Simulation summary

UV2O6 (P-31m), neutral V vacancy, 27-atom cell by HSE => total magnetic moment per cell 7 μB, max. atomic spin moment ms 1.288 μB
MoO3-II (P21/m), Bi substituting for Mo, 1 in 8 by r2SCAN+rVV10 => total magnetic moment per cell 1 μB, max. atomic spin moment ms 0.881 μB
LiYB4H16 (P-42m), neutral H vacancy (site 2 of 3), 44-atom simulation cell by LDA => total magnetic moment per cell 1 μB, max. atomic spin moment ms 0.079 μB
CoCuIn2 (P6/mmm), Cd at the In position (next to 6 Cu), 1 of 18 replaced by r²SCAN (remark: doubtful) => total magnetic moment per cell 13.28 μB
ordered SnGe1.5Si0.5N4 (Imm2), Bi at the Ge position (4-fold site), 1 of 6 replaced by HSE12s (remark: doubtful) => total magnetic moment per cell 0.000 μB, max. atomic spin moment ms 0.000 μB
K2CdSn (Cmcm), neutral Sn interstitial, 32-atom simulation cell by HSE12s => total magnetic moment per cell 0.000 μB, max. atomic spin moment ms 0.000 μB
FrLuS2 (P63/mmc), Hf substituting for Lu, 1 in 8 by GGA-PBEsol (remark: doubtful) => total magnetic moment per cell 0.333 μB, max. atomic spin moment ms 0.079 μB
CuAu-ordered copper indium sulfide, Fe at the Cu position, 1 of 8 replaced by r2SCAN+rVV10 => total magnetic moment per cell 3.074 μB, max. atomic spin moment ms 2.777 μB